Computed values

With DD-PBE0 on HSE06 geometries, we obtain for a substitutional Y impurity at the Al site in α-aluminum oxide (charge +1, spin 1/2, about C1 symmetry, nucleus: Al with 6 O at 1.84 to 1.98 Å, 1.88 Å from the atom with the most spin) a quadrupole coupling eQVzz/h of ²⁷Al of -1.81 MHz and a net spin on the atom (in its Voronoi cell) of -0.007 electrons. With PBEsol on HSE06 geometries, we obtain for a vacancy of N next to interstitial H in wurtzite AlN in P63mc (charge -1, spin 1/2, about C1 symmetry, nucleus: Al with 1 H at 1.65 Å and 3 N at 1.94 to 1.96 Å, 3.08 Å from the atom with the most spin, mean of 2 alike) a quadrupole coupling eQVzz/h of ²⁷Al of 8.76 MHz and a net spin on the atom (in its Voronoi cell) of 0.109 electrons.